Simulation summary

crystal, space group, method, result
Rh3InSnS2, "R-3m, #166", r²SCAN shifted to the HSE06 gap + spin-orbit coupling, RI (long-wavelength limit) 5.46; ε_inf 29.8; index of refraction at 589 nm 2.89; Δn (long-wavelength limit) 1.679; birefringence at 589 nm 0.392; lowest photon energy with direct absorption coefficient α_dir ≥ 1 μm⁻¹ 0.53 eV
MnPtO4, "I4_1md, #109", r²SCAN+U shifted to the HSE06 gap, RI (long-wavelength limit) 2.87; ε_inf 8.26; index of refraction at 589 nm 3.14; Δn (long-wavelength limit) 0.155; birefringence at 589 nm 0.202; lowest photon energy with direct absorption coefficient α_dir ≥ 1 μm⁻¹ 1.68 eV
tetragonal tungsten bronze K2LaNb5O15, "P4/mbm, #127", r²SCAN shifted to the HSE06 gap, RI (long-wavelength limit) 2.21; ε_inf 4.89; index of refraction at 589 nm 2.30; Δn (long-wavelength limit) 0.028; birefringence at 589 nm 0.038; Abbe number Vd 19
KSr(BH4)3, "Pna2_1, #33", r²SCAN shifted to the HSE06 gap, RI (long-wavelength limit) 1.57; ε_inf 2.47; index of refraction at 589 nm 1.59; Δn (long-wavelength limit) 0.004; birefringence at 589 nm 0.005; Abbe number Vd 47
Sr2Co(SeO3)3, "P-1, #2", r²SCAN+U shifted to the HSE06 gap, RI (long-wavelength limit) 1.82; ε_inf 3.32; index of refraction at 589 nm 1.85; Δn (long-wavelength limit) 0.047; birefringence at 589 nm 0.050; Abbe number Vd 39
AgInMoO5, C2/c, r²SCAN shifted to the HSE06 gap, RI (long-wavelength limit) 2.04; ε_inf 4.16; index of refraction at 589 nm 2.11; Δn (long-wavelength limit) 0.096; birefringence at 589 nm 0.115; Abbe number Vd 20
Ba3GdInS6, "R-3c, #167", r²SCAN+rVV10 shifted to the HSE06 gap, RI (long-wavelength limit) 2.34; ε_inf 5.47; index of refraction at 589 nm 2.46; Δn (long-wavelength limit) 0.083; birefringence at 589 nm 0.109; Abbe number Vd 15
Na3Ca2SbO6, "Fddd, #70", r²SCAN shifted to the HSE06 gap, RI (long-wavelength limit) 1.75; ε_inf 3.05; index of refraction at 589 nm 1.77; Δn (long-wavelength limit) 0.018; birefringence at 589 nm 0.019; Abbe number Vd 40